With DFT (r2SCAN), we obtain for the (010) SnAg5Au6 surface (C2/m, #12) (t_film = 4.4 Å) a WF of 4.52 eV. With DFT (r2SCAN), we obtain for the (11-20) surface of Ca4Ag2ZnGa (R-3m) (5.1 Å film) a WF of 2.87 eV. Calculations on the (111) Cu3Au-type Pt3Mg surface (t_film = 11.3 Å) with DFT (r2SCAN) yield a WF of 4.87 eV. With DFT (PBEsol), we obtain for a (10-11)-oriented slab of SnAg6Mg8 (thickness ≈ 13 Å, indices referred to the ordered cell) a WF of 4.03 eV.